Calculated properties

formula  space group  system  functional  result
ZrSnS₄  P2/m  2D form, layer count 2  rev-vdW-DF2  electron affinity χ 6.81 eV
Hf₃ZrSe₆S₂  -  2D form  PBE0@PBE  ionization potential 6.56 eV
Hf₂ZrSe₂S₄  -  2D form  DFT-PBE  electron affinity χ 5.10 eV
Cd5ZnS5Se  P2  Sb substituting for S (site 2 of 3), 1 in 10  SevenNet-l3i5 (machine-learned potential)  ΔE_sub 1.97 eV